DFT results

compound  space group  functional  average effective mass of holes [m_0]  effective hole mass mh* along the direction of smallest mass [m_0]  hole effective mass in the heaviest direction [m_0]  hole density-of-states effective mass [m_0]  VB1–VB2 splitting at the VBM [eV]  minimum VB1–VB2 splitting over states near the VBM [eV]
1T-HfS2  P-3m1  a calculation of effective masses (r2SCAN on HSE06+D3's structure, without spin-orbit coupling)  0.65  0.26  2.49  1.65  0.28  0.25